When an In atom (bonded to 6 O; 2.92 Å from the defect) at interstitial H (charge +1; as a hydroxyl; nearest metals Zn at 2.6 Å, Zn at 2.6 Å, Zn at 2.7 Å, In at 2.9 Å and Ga at 3.1 Å) in melt-quenched amorphous InGaZnO4 (quench rate 270 K/ps) is calculated with HSE06 on r²SCAN geometries (remark: such values missed their lab check, which had only other elements; a learned potential made the glass), the ¹¹⁵In nuclear quadrupole coupling constant (C_Q) is 325 MHz.